{"compound": "Ca2PtGe2", "space_group": "C2/m", "system": "neutral Ca vacancy (8-fold site), 30-atom cell", "method": "PBEsol", "near-Fermi-level density of states (DOS, window half-width ≈ 0.4 eV) [states/eV per atom]": 0.481}
{"compound": "monoclinic Ca6ZnAl", "space_group": "C2/m, monoclinic", "system": "neutral calcium antisite on the zinc site, 32-atom supercell", "method": "r²SCAN", "near-Fermi-level density of states (DOS, window half-width ≈ 0.4 eV) [states/eV per atom]": 0.804}
{"compound": "SnSi4CGe4", "space_group": "I-4m2", "method": "HSEsol", "near-Fermi-level density of states (DOS, window half-width ≈ 0.4 eV) [states/eV per atom]": 0.088}
{"compound": "orthorhombic Pt4NiAlCo4", "space_group": "Cmmm, orthorhombic", "method": "r2SCAN+rVV10", "near-Fermi-level density of states (DOS, window half-width ≈ 0.4 eV) [states/eV per atom]": 0.706, "spin polarisation of the electronic states near the Fermi level [%]": -57.62, "maximum spin magnetic moment on a single atom [μ_B]": 2.188}
{"compound": "trigonal V4CP2N", "space_group": "P-3m1, trigonal", "method": "mBEEF", "near-Fermi-level density of states (DOS, window half-width ≈ 0.4 eV) [states/eV per atom]": 0.594}
{"compound": "hexagonal BaPdGa", "space_group": "P63/mmc, hexagonal", "system": "neutral interstitial oxygen atom, 24-atom supercell", "method": "PBEsol", "near-Fermi-level density of states (DOS, window half-width ≈ 0.4 eV) [states/eV per atom]": 0.666}
{"compound": "tetragonal Zr2Zn3", "space_group": "P4/mbm, tetragonal", "method": "HISS", "near-Fermi-level density of states (DOS, window half-width ≈ 0.4 eV) [states/eV per atom]": 0.273}
{"compound": "monoclinic NbB3", "space_group": "C2/c, monoclinic", "method": "r²SCAN", "near-Fermi-level density of states (DOS, window half-width ≈ 0.4 eV) [states/eV per atom]": 0.234}
{"compound": "Ca2PdIn", "space_group": "P4/mmm", "system": "Pb substituting for In, 1 in 8", "method": "PBEsol", "near-Fermi-level density of states (DOS, window half-width ≈ 0.4 eV) [states/eV per atom]": 0.520}
{"compound": "tetragonal LaCu3Ga4", "space_group": "P4/mmm, tetragonal", "system": "neutral vacancy on the gallium sublattice, 32-atom supercell", "method": "HSEsol", "near-Fermi-level density of states (DOS, window half-width ≈ 0.4 eV) [states/eV per atom]": 0.372}
{"compound": "WC-type niobium(III) nitride", "system": "arsenic-for-niobium substitution, substitution level 1/18", "method": "HSE06", "near-Fermi-level density of states (DOS, window half-width ≈ 0.4 eV) [states/eV per atom]": 0.086}
{"compound": "In8N5P3", "space_group": "Pm", "method": "r²SCAN", "near-Fermi-level density of states (DOS, window half-width ≈ 0.4 eV) [states/eV per atom]": 0.064}
{"compound": "orthorhombic LaTi15Ni8", "space_group": "Imm2, orthorhombic", "method": "HISS", "near-Fermi-level density of states (DOS, window half-width ≈ 0.4 eV) [states/eV per atom]": 0.627}
{"compound": "tetragonal Pt6PdSn", "space_group": "P4/mmm, tetragonal", "method": "rev-vdW-DF2", "near-Fermi-level density of states (DOS, window half-width ≈ 0.4 eV) [states/eV per atom]": 1.016}
{"compound": "Nb7Au", "space_group": "P4/mmm", "system": "Sc substituting for Nb (site 3 of 3), 1 in 28", "method": "PBEsol", "near-Fermi-level density of states (DOS, window half-width ≈ 0.4 eV) [states/eV per atom]": 0.895}
{"compound": "orthorhombic CaV3Sb4", "space_group": "Fmmm, orthorhombic", "system": "tungsten-for-vanadium substitution (site 1 of 2), substitution level 1/12", "method": "mTASK", "near-Fermi-level density of states (DOS, window half-width ≈ 0.4 eV) [states/eV per atom]": 0.694}
{"compound": "monoclinic NiAgS4", "space_group": "P2/c, monoclinic", "system": "neutral vacancy on the sulfur sublattice (site 2 of 2), 24-atom supercell", "method": "PBEsol", "near-Fermi-level density of states (DOS, window half-width ≈ 0.4 eV) [states/eV per atom]": 0.473}
{"compound": "monoclinic Hf2PtGa2", "space_group": "C2/m, monoclinic", "system": "zirconium-for-hafnium substitution (10-fold site), substitution level 1/12", "method": "HSE06", "near-Fermi-level density of states (DOS, window half-width ≈ 0.4 eV) [states/eV per atom]": 0.497}
{"compound": "hexagonal CaCo3Ga2", "space_group": "P6/mmm, hexagonal", "system": "strontium-for-calcium substitution, substitution level 1/6", "method": "SOGGA", "near-Fermi-level density of states (DOS, window half-width ≈ 0.4 eV) [states/eV per atom]": 1.110, "spin polarisation of the electronic states near the Fermi level [%]": -54.77, "net μ_spin per cell [μ_B]": 13.36, "maximum spin magnetic moment on a single atom [μ_B]": 0.828}
{"compound": "monoclinic YNi4Cu8", "space_group": "C2/m, monoclinic", "system": "neutral interstitial hydrogen atom, 26-atom supercell", "method": "r²SCAN", "near-Fermi-level density of states (DOS, window half-width ≈ 0.4 eV) [states/eV per atom]": 0.546}
{"compound": "hexagonal Al3N2As", "space_group": "P63mc, hexagonal", "method": "EV93", "near-Fermi-level density of states (DOS, window half-width ≈ 0.4 eV) [states/eV per atom]": 0.096}
{"compound": "TaSi2", "space_group": "P3212", "system": "Pd substituting for Ta, 1 in 9", "method": "HSE06", "remark": "doubtful: the average over energy may be far from the value at the Fermi level itself, and can even change the other way", "near-Fermi-level density of states (DOS, window half-width ≈ 0.4 eV) [states/eV per atom]": 0.239}
{"compound": "orthorhombic TaRuRh2", "space_group": "Cmcm, orthorhombic", "method": "SOGGA", "near-Fermi-level density of states (DOS, window half-width ≈ 0.4 eV) [states/eV per atom]": 0.836, "ΔE_mix vs. P63/mmc TaRh3 and P63/mmc TaRu3 [meV per atom]": -3.877}
{"compound": "orthorhombic Ba2Mg4Sn3Ge", "space_group": "C222, orthorhombic", "system": "silver-for-magnesium substitution (site 3 of 3), substitution level 1/12", "method": "SOGGA11", "near-Fermi-level density of states (DOS, window half-width ≈ 0.4 eV) [states/eV per atom]": 0.339}
{"compound": "trigonal Hf3Ta2S5Se5", "space_group": "P3m1, trigonal", "system": "arsenic-for-sulfur substitution (site 1 of 5), substitution level 1/15", "method": "optB88-vdW", "near-Fermi-level density of states (DOS, window half-width ≈ 0.4 eV) [states/eV per atom]": 0.314}
{"compound": "orthorhombic Ta2SiGe3", "space_group": "Amm2, orthorhombic", "method": "SCAN+rVV10", "near-Fermi-level density of states (DOS, window half-width ≈ 0.4 eV) [states/eV per atom]": 0.271}
{"compound": "hexagonal BaAg2Al", "space_group": "P63/mmc, hexagonal", "method": "r2SCAN-L", "near-Fermi-level density of states (DOS, window half-width ≈ 0.4 eV) [states/eV per atom]": 0.555}
{"compound": "Cu2SiSe4", "space_group": "I-42m", "system": "S substituting for Se, 1 in 20", "method": "PBEsol", "near-Fermi-level density of states (DOS, window half-width ≈ 0.4 eV) [states/eV per atom]": 0.636}
{"compound": "cubic Laves phase LaPt2", "method": "HSE06", "near-Fermi-level density of states (DOS, window half-width ≈ 0.4 eV) [states/eV per atom]": 0.361}
{"compound": "Ca2RuIrSn4", "space_group": "Amm2", "system": "Fe substituting for Ir, 1 in 4", "method": "PBEsol", "near-Fermi-level density of states (DOS, window half-width ≈ 0.4 eV) [states/eV per atom]": 0.523, "spin polarisation of the electronic states near the Fermi level [%]": -10.99, "net μ_spin per cell [μ_B]": 1.213, "maximum spin magnetic moment on a single atom [μ_B]": 1.488}
{"compound": "trigonal Mg7In4Sn", "space_group": "P-3m1, trigonal", "system": "neutral vacancy on the magnesium sublattice (site 4 of 4), 48-atom supercell", "method": "r²SCAN", "near-Fermi-level density of states (DOS, window half-width ≈ 0.4 eV) [states/eV per atom]": 0.345}
{"compound": "TaWN2", "space_group": "Cmc21", "system": "Bi substituting for Ta, 1 in 8", "method": "optB88-vdW", "near-Fermi-level density of states (DOS, window half-width ≈ 0.4 eV) [states/eV per atom]": 0.361}